KYIn2I6 (R3); SevenNet-l3i5 (machine-learned potential); volume per atom: 51.8 Å^3/atom
UBi₂O₆ (P3̄m1), +3% biaxial strain in the (0001) plane; SevenNet-0+D3(BJ) (machine-learned potential); E_strained − E_unstrained: 16.85 meV/atom; average of the two in-plane principal stresses (tension taken as positive): 6.214 GPa
C₆H₁₈B₃Cl₆N₃Ge₃ (R3c); TM; computed minimum vertical band gap: 4.889 eV
KLaRu₂O₆ (C2/m); DFT-PBEsol; largest on-site spin moment: 1.249 μB